Cs₅SbSe₄Br₂ (space group Amm2, No. 38) by r2SCAN+rVV10 -> shortest Sb–Se distance 2.48 angstrom, shortest Cs–Se distance 3.52 angstrom, shortest Cs–Br distance 3.55 angstrom
CaRh₂Al₉ (space group P6/mmm, No. 191) by DFT-r2SCAN -> shortest Rh–Al distance 2.33 angstrom, shortest Ca–Al distance 3.51 angstrom
C₆H₁₈CoHgN₄S₅Sb₂ (space group P1̄, No. 2) by r2SCAN+rVV10 -> shortest Hg–S distance 2.48 angstrom
NiGa₂Te₄ (space group P1, No. 1) by r2SCAN+rVV10 -> shortest Ni–Te distance 2.53 angstrom, shortest Ga–Te distance 2.63 angstrom
C17H17BrO3 (space group P-1) by r2SCAN+rVV10 -> shortest C–H distance 1.08 angstrom, shortest C–O distance 1.21 angstrom, shortest C–C bond length 1.38 angstrom, shortest C–Br distance 1.90 angstrom
BaCaP₄O₁₂ (space group P2₁/c, No. 14) by DFT-r2SCAN -> shortest P–O distance 1.48 angstrom, shortest Ca–O distance 2.29 angstrom, shortest Ba–O distance 2.67 angstrom
Mo₃SCl₇ (space group Cm, No. 8) by r2SCAN+U+rVV10 -> shortest Mo–S distance 2.46 angstrom, shortest Mo–Cl distance 2.47 angstrom
CoSO₄·4H₂O (space group P2₁/c, No. 14) by r2SCAN+U+rVV10 -> shortest H–O distance 0.97 angstrom, shortest S–O distance 1.47 angstrom, shortest Co–O distance 2.06 angstrom
Cd₂Ga₃CrO₈ (space group R3̄m, No. 166) by r2SCAN+U -> shortest Ga–O distance 2.01 angstrom, shortest Cr–O distance 2.02 angstrom, shortest Cd–O distance 2.14 angstrom
Y₂CoNi (space group P2₁/m, No. 11) by DFT-r2SCAN -> shortest Co–Ni distance 2.36 angstrom, shortest Y–Co distance 2.86 angstrom
Ni₂Ir (space group Cmcm, No. 63) by DFT-r2SCAN -> shortest Ni–Ni bond length 2.44 angstrom, shortest Ni–Ir distance 2.56 angstrom
Bi2ScO4I (space group P4/mmm) by DFT-r2SCAN -> shortest Bi–O distance 2.22 angstrom, shortest Sc–O distance 2.29 angstrom, shortest Bi–I distance 3.62 angstrom
C₁₂H₁₇N₄O₆P (space group Pmn2₁, No. 31) by r2SCAN+rVV10 -> shortest P–O distance 1.50 angstrom
Mg₄In₃Ga₂ (space group C2/m, No. 12) by DFT-r2SCAN -> shortest Ga–Ga bond length 2.50 angstrom, shortest In–Ga distance 2.77 angstrom, shortest Mg–Ga distance 2.81 angstrom, shortest Mg–In distance 3.04 angstrom
Cs₂Tl₃Cl₅ (space group C2/m, No. 12) by r2SCAN+rVV10 -> shortest Tl–Cl distance 3.07 angstrom, shortest Cs–Cl distance 3.47 angstrom
Au₆InGa₂ (space group C2/c, No. 15) by DFT-r2SCAN -> shortest Au–Ga distance 2.58 angstrom, shortest Au–In distance 2.79 angstrom
Cu6NbVSe8 (space group P-42m) by DFT-r2SCAN -> shortest V–Se distance 2.35 angstrom, shortest Cu–Se distance 2.40 angstrom, shortest Nb–Se distance 2.45 angstrom
Rb₃LiU₂Se₆ (space group C2/m, No. 12) by r2SCAN+rVV10 -> shortest U–Se distance 2.84 angstrom, shortest Li–Se distance 2.94 angstrom, shortest Rb–Se distance 3.37 angstrom
HfPSe (space group P4/nmm, No. 129) by r2SCAN+rVV10 -> shortest P–P bond length 2.51 angstrom, shortest Hf–P distance 2.63 angstrom, shortest Hf–Se distance 2.79 angstrom
SrCa₃Au₂ (space group Pmc2₁, No. 26) by DFT-r2SCAN -> shortest Ca–Au distance 3.03 angstrom, shortest Sr–Au distance 3.34 angstrom
Sc2Se (space group C2/m) by DFT-r2SCAN -> shortest Sc–Se distance 2.70 angstrom
ZrMn₃Pt₁₂ (space group P4/mmm, No. 123) by DFT-r2SCAN -> shortest Mn–Pt distance 2.75 angstrom, shortest Pt–Pt bond length 2.76 angstrom, shortest Zr–Pt distance 2.79 angstrom
Tl2PbFeBr6 (space group P-1) by r2SCAN+U+rVV10 -> shortest Fe–Br distance 2.58 angstrom, shortest Pb–Br distance 2.98 angstrom, shortest Tl–Br distance 3.32 angstrom
NaLiY₂Cl₈ (space group Cmmm, No. 65) by r2SCAN+rVV10 -> shortest Li–Cl distance 2.55 angstrom, shortest Y–Cl distance 2.59 angstrom, shortest Na–Cl distance 2.73 angstrom